LuO$_4$Sb in #13 / PBEsol+D3 (remark: doubtful: it includes the strain energy of another functional's geometry) / energy of formation -2.49 eV per atom
Au$_4$HfMg$_3$ in #123 / OFR2 / energy of formation -0.55 eV per atom